Computed values

Ti3Mn3O (Fd-3m) by r2SCAN -> atomic volume 12.7 Å³ per atom
CaSc2O4 (P-6) by r2SCAN -> calculated density 3.88 g cm⁻³, E_compound − E_competing phases 55 meV per atom, cohesive energy of the solid 6.71 eV per atom; vs observed: CaSc2O4 (Pnma): density = 3.89 g/cm³